With HSE06, we obtain for the Si_C substitutional defect near the SiO2-on-4H-SiC polar-face interfaces (model 3) (4H-SiC(000-1) C face against SiO2, interface 2, 3.0 Å into the 4H-SiC, 4 Si nearest neighbours) (remark: one site in one model; this method missed its lab check) a Fermi contact term of the C-13 hyperfine interaction on the highest-spin-density atom, charge state -1 of 59.8 MHz.